Within Tersoff (force field), Si7C (P-43m, cubic) (-4.5% (001) biaxial strain) is found to have a V/N of 16.2 Å³ per atom.
Within DFT-LDA, Ba2TiSnO6 (P4/mmm) (-3% biaxial strain in the (110) plane, other dimensions held) is found to have a calculated minimum direct energy gap of 1.963 eV.
Within DFT-LDA, CoSb6Te2 (P-62m, hexagonal) (under 1 GPa pressure) is found to have a unit-cell edge length a of 8.197 Å, a lattice constant c of 3.812 Å, a mass per unit volume of 7.822 g/cm3, a nearest-neighbor distance averaged over all atoms of 2.858 Å, a shortest Te–neighbor distance in the first coordination shell of 3.256 Å and a longest Te–neighbour distance in the first coordination sphere of 3.284 Å.
Within PBE+U, LiPtNiF6 (P42nm, tetragonal) is found to have a V/N of 11.9 Å³ per atom.
Within GGA-PBE, an isolated sheet of SnSSe (uniaxially strained in-plane by +1.5%, normal to a shortest lattice vector, remaining dimensions unchanged) (remark: doubtful) is found to have an E_vac − E_VBM of 6.44 eV.
Within PET-MAD-S 1.6 (machine-learned potential), CuSn (P4/mmm, tetragonal) is found to have a lowest optical-branch frequency at the BZ center (negative for an imaginary mode) of 52.60 cm-1.
Mg2HfGeO6 (R3) (at 4 GPa) was studied in GGA-PBEsol, where its unit-cell edge length a equals 5.110 Å, its lattice constant c equals 13.66 Å, its mass per unit volume equals 6.382 g/cm3, its nearest-neighbor distance averaged over all atoms equals 1.944 Å and its ⟨d⟩ from the Mg site to its 3 NNs equals 2.022 Å.
Within PET-OMat-S+D3(BJ) (machine-learned potential), Y2Cl3 (C2/m, monoclinic) (+3.6% equibiaxial strain in (001), other strain components zero) is found to have a strain energy per atom of 12.79 meV per atom and an average in-plane normal stress (+ tensile, − compressive) of 2.012 GPa.
Within PET-OMat-S (machine-learned potential), TiTa2NbO8 (Imm2, orthorhombic) is found to have a VRH shear modulus G of 92.45 GPa and an E_Hill of 243.3 GPa.
B2 CsH (+2.25% shear deformation between [110] and [001]) was studied in PBE+D3(BJ), where its calculated Eg equals 2.61 eV. As measured, CsH (Fm-3m) has a band gap of 4.4 eV (at zero pressure).
Within DFT-LDA, ordered Ga0.5Al0.5P0.5As0.5 (P3m1, trigonal) (-0.5% (0001) biaxial strain) is found to have a calculated Eg of 1.04 eV.
Within PET-OMat-S (machine-learned potential), Ru2GeSi (P21) is found to have a ΔEf of -0.42 eV/atom.
ordered ZnSe0.5Te0.5 (P3m1, trigonal) was studied in Stillinger-Weber (force field), where its V/N equals 25.6 Å³ per atom.
ordered Zr0.5Ti0.5N (P-6m2, hexagonal) was studied in PET-MAD-S 1.6 (machine-learned potential), where its lowest optical-branch frequency at the BZ center (negative for an imaginary mode) equals 206.0 cm-1.
Ag7In3 (C2, monoclinic) was studied in PBE+D3(BJ), where its density of states within about 0.2 eV of the Fermi energy equals 0.265 states/eV per atom.
SrCaZr2O6 (P4/mmm) was studied in GGA-PBE, where its average electron effective mass equals 0.52 m_0.
Within PBE+D3(BJ), CrI2 (P21, monoclinic) (remark: doubtful: the gap is so narrow that the bands may be inverted) is found to have a mh* (harmonic average over directions) of 1.940 m_0.
ordered Ge1.5Si1.5N4 (C2, monoclinic) ([001] axis strained uniaxially by -1.2%) was studied in DFT-LDA, where its V/N equals 10.2 Å³ per atom.
Within DFT-LDA, ordered In0.5Al0.5Sb (P-4m2, tetragonal) (-2.25% equibiaxial strain in (001), other strain components zero) is found to have a calculated minimum direct energy gap of 0.823 eV.
Nb2O5 (I4/mmm, tetragonal) (under 7.5 GPa pressure) was studied in GGA-PBE, where its calculated minimum direct energy gap equals 0.926 eV. In experiments on Nb2O5 (orthorhombic, Pbam) at ambient pressure, the band gap is 3.5 eV.
21R-SiC (+2.4% (0001) biaxial strain) was studied in GGA-PBE, where its average electron effective mass equals 0.42 m_0. Experimentally, unstrained SiC (alpha, wurtzite, P63mc) has an electron mass of 0.6 m_e (300 K).
Within GGA-PBE, BVC2 (P63mc, hexagonal) is found to have a calculated Eg of 0.00 eV.
NbTiN (Pmn21, orthorhombic) was studied in PET-OMAD-S (machine-learned potential), where its bulk modulus equals 197 GPa.
Within GGA-PBEsol, Mn2FePd (P4/mmm, tetragonal) (at the lattice parameters of Mn2FeNi) is found to have a calculated Eg of 0.00 eV.